Calculated properties

Compound	Space group	Theory	Frequency of the lowest Γ-point optical mode (negative values denote imaginary frequencies) [cm-1]
Au7Ni	I4/mmm	HSE06	56.94
triclinic Zr₃Au₃Zn₃Al₂Ga	P1̄, no. 2	PET-OMat-S (machine-learned potential)	45.39
orthorhombic Mn₆B₂Si	Immm, no. 71	MACE-MPA-0 (machine-learned potential)	95.71
trigonal Sc₂AuAl₃	P3m1, no. 156	PET-MAD-S 1.6 (machine-learned potential)	96.74